Simulation summary

r²SCAN-L run on PbBiSbO6 (No. 149) finished: formation energy = -1.3 eV per atom